DFT results

crystal, system, theory, remark, bond length O-Ru [Å], height above the adsorbate-free surface's top heavy atom [Å]
Ru(0001) with one hcp-bound O atom per four top-layer Ru atoms (2×2 periodicity), "O atom (in O2Ru; bonded to Ru) of reacted RuO4 (split into O2Ru (on Ru) and 2 × O (on Ru)), surface coverage 0.99 nm⁻²", r²SCAN+rVV10, other products may be lower, 1.66, 2.2